- rhombohedral LaAlO3 [R-3c], Ni_Al, most stable configuration of each charge state: DD-r2SCAN (remark: rough, as the host's stress is far from linear; not checked against measurements) pressure coefficient of the transition level's height above the valence band (0/-1) 33 meV/GPa, pressure coefficient of the transition level's depth below the conduction band (0/-1) -41 meV/GPa